Simulation summary

Q: What does SG4 give for the (110) surface of MoCu4 (space group I4/mmm) (5.4 Å film) (remark: doubtful: it includes the strain energy of another functional's geometry)?
A: The γ_surf is 2.32 J/m^2.

Q: What does rMS-RPBEl give for Ti3AsSe3 (11-20) (space group P6_3/m) (9.8-Å-thick slab) (remark: doubtful: it includes the strain energy of another functional's geometry)?
A: The γ_surf is 0.87 J/m^2.

Task: estimate the BEEF-vdW result for Mg3La3PdIn2 (10-10) (space group P-62m) (19.8-Å-thick slab) (remark: doubtful: it includes the strain energy of another functional's geometry).
Answer: γ_surf 0.99 J/m^2

Q: What does DFT (r2SCAN) give for BaPt2Sb2 (110) (space group C2/m) (14.3-Å-thick slab)?
A: The γ_surf is 0.60 J/m^2.